| compound | symmetry | case | functional | remark | result |
|---|---|---|---|---|---|
| Cd$_{4}$Mg$_{5}$P$_{20}$PdSi$_{10}$ | No. 82 | neutral Mg-site vacancy, Mg-rich | r2SCAN meta-GGA | - | E$_{f}$ 4.08 eV |
| Ca$_{7}$O$_{8}$Pb (311) surface | No. 225 | - | r2SCAN meta-GGA | - | γ$_{surf}$ 1.23 J/m² |
| CuInSr | No. 62 | - | r2SCAN meta-GGA | - | net magnetization 0.00 μB/atom |
| Be$_{2}$MgSeTe$_{2}$ | No. 156 | interstitial H | the study of a defect (r2SCAN+rVV10, against HSE06's band edges) | - | defect formation enthalpy at mid-gap E$_{F}$ under the growth conditions most favourable to the defect 1.25 eV |
| CsO$_{2}$Sc | No. 194 | - | r2SCAN meta-GGA | - | density ρ 5.40 g cm⁻³; cohesive energy of the solid 5.40 eV atom⁻¹ |
| BBe$_{2}$CuS$_{4}$ | No. 31 | - | r2SCAN meta-GGA | - | bulk modulus B$_{0}$ 108 GPa |
| Na7Ga9S16 | P1 | - | r2SCAN+rVV10 | - | density ρ 3.16 g cm⁻³; energy relative to the most stable decomposition products 24 meV atom⁻¹; cohesive energy of the solid 3.70 eV atom⁻¹ |
| B$_{5}$TlZr$_{3}$ | No. 166 | - | r2SCAN meta-GGA | - | V/N 12.6 A^3/atom |
| Ca2Be2As2S | R-3m | neutral S vacancy | r2SCAN+rVV10 | - | change in net magnetic moment per vacancy 0.00 μB |
| CoOs$_{3}$Si$_{4}$ (100) surface | No. 229 | - | r2SCAN meta-GGA | - | workfunction 4.59 eV |
| Nb$_{2}$O$_{5}$ | No. 12 | compare: structure | LDA against the same structure relaxed again | - | ΔE (LDA) relative to the lower-lying structure reported for this attempt 47 meV atom⁻¹ |
| Zr2Be15Al2 | R-3m | - | r2SCAN meta-GGA | - | net magnetization 0.00 μB/atom |
| Au2Ta12N11 | P63/mmc | - | r2SCAN meta-GGA | - | formation energy per atom -1.17 eV atom⁻¹ |
| NiPb$_{15}$S$_{32}$ (010) surface | No. 5 | no spin | r2SCAN meta-GGA | - | γ$_{surf}$ 0.28 J/m² |
| B$_{6}$Mo$_{2}$Ni$_{21}$ | No. 225 | - | r2SCAN meta-GGA | - | formation energy per atom -0.22 eV atom⁻¹ |
| La$_{3}$O$_{24}$ThW$_{6}$ | No. 2 | - | HSE06 hybrid DFT | the magnetic order is undecided | largest atom-resolved magnetic moment 0.32 μB; μ_0M_s 0.02 T; energy advantage of parallel spin alignment over the best alternative arrangement 4 meV per magnetic atom |
| K$_{3}$N$_{5}$Zn$_{6}$ | No. 194 | - | r2SCAN+rVV10 | - | computed VBM–CBM gap 0.80 eV |
| GePtU | No. 160 | - | r2SCAN meta-GGA | - | formation energy per atom -0.68 eV atom⁻¹ |
| CoGe$_{2}$Rh | No. 31 | - | DFT-LDA | - | modulus of rigidity 67 GPa; elastic modulus (E) 178 GPa |
| B$_{2}$BeGe$_{2}$O$_{8}$ (211) surface | No. 142 | - | r2SCAN meta-GGA | - | γ$_{surf}$ 1.23 J/m² |
| BaBi$_{2}$O$_{6}$ | No. 162 | - | vdW-DF-cx | - | density ρ 6.88 g cm⁻³ |
| Br$_{4}$PbRb$_{2}$ | No. 55 | - | the study of doping limits (r2SCAN+rVV10, against HSE06's band edges) | - | lowest Fermi level attainable by p-type doping, referenced to the VBM 0.24 eV |
| BaK$_{2}$O$_{4}$Ra$_{2}$ | No. 8 | - | r2SCAN meta-GGA | - | density ρ 5.52 g cm⁻³; energy relative to the most stable decomposition products 34 meV atom⁻¹; cohesive energy of the solid 4.09 eV atom⁻¹ |
| Bi$_{5}$Fe$_{8}$Mn$_{4}$Si$_{4}$W$_{2}$ | No. 65 | - | r2SCAN meta-GGA | - | net magnetization 1.52 μB/atom |